{"compound": "WAl12", "space_group": "No. 204", "method": "LAK", "density of states within about 0.4 eV of the Fermi level [states/eV per atom]": 0.317}
{"compound": "Nb3Ni5Sb5", "space_group": "No. 5", "system": "neutral antisite nickel on the antimony sublattice (Ni_Sb) (site 2 of 3), 26-atom cell, from the pure elements", "method": "DFT-r2SCAN", "defect formation energy [eV]": 3.8}
{"compound": "SrTe2", "space_group": "I4/mcm", "system": "(100) surface, 3.5 Å film", "method": "mBEEF", "electron affinity [eV]": 3.7}
{"compound": "Nb6Mo5Rh", "space_group": "No. 71", "method": "DFT-PBEsol", "volume [Å³/atom]": 16}